Calculated properties

With B3LYP-D4/C-PCM with no outer waters, we obtain for aqueous [Co(OH)4(H2O)2]⁻ (octahedral, singlet) a shortest bond length from Co to hydroxide of 1.874 Å, a longest bond length from Co to hydroxide of 1.912 Å and a bond length from Co to water of 2.033 Å.